First-principles data

formula	symmetry	case	functional	remark	result
gas-phase reaction Ir(acac)(cod) → Ir(CH3)(cod) + CH3C(O)CHCO	-	acac: acetylacetonate, cod: 1,5-cyclooctadiene	optB88-vdW//PBE0-D3(BJ)	not checked against measurements	Δ<sub>r</sub>H(298 K) 297.3 kJ/mol
Al(C<sub>2</sub>H<sub>5</sub>)Br<sub>2</sub>(ads) on Al<sub>3</sub>Ti(110) with Al termination	-	-	optB88-vdW//rev-vdW-DF2	the same calculation in rev-vdW-DF2 missed its lab check; some starts fell apart, so it may be short-lived	chemisorption or physisorption energy (negative if bound) -1.92 eV; ΔE<sub>form</sub> (ref. Al(s), HBr(g), CH<sub>4</sub>(g), H<sub>2</sub>(g)) -2.91 eV
gas-phase reaction AuCl(PF3) → AuCl + PF3	-	-	a collision-limit estimate on ωB97M(2)//PBE0-D3(BJ)	not checked against measurements	upper-bound log10 k(p→∞) at 200 °C, with k in s⁻¹ -6.7; upper-bound log10 k(p→∞) at 300 °C, with k in s⁻¹ -2.3; upper-bound log10 k(p→∞) at 400 °C, with k in s⁻¹ 0.7
AbbA BccB-stacked parallel InSe bilayer	-	site order bottom to top, uppercase = anion, symmetric double-gate doping, T<sub>el</sub> = 300 K, fixed ions	rev-vdW-DF2 with spin-orbit coupling	not checked against measurements	fraction of carriers in layer 1 from the bottom at a hole density of 3×10¹³ cm⁻² 0.50; fraction of carriers in layer 2 from the bottom at a hole density of 3×10¹³ cm⁻² 0.50; fraction of carriers in layer 1 from the bottom at a hole density of 1×10¹³ cm⁻² 0.50; fraction of carriers in layer 2 from the bottom at a hole density of 1×10¹³ cm⁻² 0.50; fraction of carriers in layer 1 from the bottom at a hole density of 0.3×10¹³ cm⁻² 0.50; fraction of carriers in layer 2 from the bottom at a hole density of 0.3×10¹³ cm⁻² 0.50
silicon–nitrogen bond rupture by H2O in a cluster model of polysilazane or hydrogen-rich nitride, SiH<sub>2</sub>(NH<sub>2</sub>)-NHSiH<sub>3</sub>, with assistance from H<sub>3</sub>PO<sub>4</sub>(aq)	-	3 extra explicit H2O, [etchant] = 1 M, associative pathway	ωB97M-V/SMD//B3LYP-D4	this method missed its lab check; in ωB97M-V/SMD it lies below a neighboring minimum, so is no barrier from that side	ΔG<sub>TS4</sub> relative to the sum of the isolated reactants (H transfer, T = 25 °C) -28.8 kJ/mol
polar orthorhombic (Pca21) HfO<sub>2</sub>	-	(101) thin film under +3% epitaxial strain, equal biaxial, single-domain, Cartesian 1 along the longest lattice vector, 3 along +P with fluorite as the zero of polarization	r2SCAN+rVV10	-	clamped-ion elastic stiffness C33 436 GPa
glassy Al<sub>2</sub>SiO<sub>5</sub>	-	reaction Si-O + NH3 → Si-NH2 + H-O of one molecule with one Si-O bond, lowest-lying among such bonds considered	r2SCAN on r2SCAN+rVV10 geometries	barely checked against measurements; a learned potential made the glass; probably about 0.2 eV too low, to judge by coupled cluster on molecules; the search is unsure in glasses with a metal; the attacked bond doesn't fully break	E(TS) − E(free molecule) − E(empty glass) 0.81 eV
hydroxylated α-Al<sub>2</sub>O<sub>3</sub>(0001) slab carrying 15.3 bridging OH groups per square nanometer of surface	-	Hf atom (bonded to 4 O, and to 3 O of the surface) of intact adsorbed Hf(OMe)4, adsorbate coverage of 0.73 per nm²	r2SCAN on r2SCAN+rVV10 geometries	-	Bader charge on Hf in the ground state 2.63 e; Bader charge on core-ionised Hf, counting the hole's positive charge 2.75 e; adsorbate Bader electron gain in the core-hole state (overstates charge transfer) 0.23
gaseous Si2Cl6	-	-	PBE0-D3(BJ)	-	electric dipole moment 0.01 D; highest occupied molecular orbital (HOMO) energy -8.73 eV; calculated HOMO-LUMO energy gap 7.58 eV; vibrational zero-point energy 32.0 kJ/mol; standard molar entropy S°_m(298 K) 446 J/(mol K); harmonic vibrational frequency of the most intense IR band 611 cm-1
Si dangling bond back-bonded to three O atoms near the SiO<sub>2</sub>/Si(110) interface	-	4.3 Å into the amorphous SiO2 from interface 2, total charge 0, reaction: Si• + HF → Si-F + H	DFT (r2SCAN)	one path at one site in one model; the released atom ends up bonded, not free; may include a change elsewhere in the stack; the reactants have a lower arrangement; not checked against measurements	E<sub>a</sub> (forward) 0.26 eV
aluminum nitride	#186	recoiling N atom, wurtzite (B4), 4-fold coordinated by Al, 192-atom box at 0 K, initial momentum tilted about 3° from [11-20] and 38° from the bond vector toward a neighbor, with the N atom 3.1 Å ahead lying 0.2 Å off the recoil axis	r2SCAN molecular dynamics	not checked against measurements	stored energy E<sub>stored</sub> of the relaxed displacement damage from a primary knock-on atom of 20.6 eV 9.28 eV
Ag in place of one Ru atom 0.7 Å below the Ru(10-10) surface	-	-	RPBE on rescaled rev-vdW-DF2 geometries	the same calculation in rev-vdW-DF2 missed its lab check on pure metals	reaction energy ΔE for host + Ag(s) → Ag-substituted host + Ru(s) 0.83 eV; E<sub>seg</sub> (vs. equivalent site 4.6 Å deep, negative when this site is preferred) -0.96 eV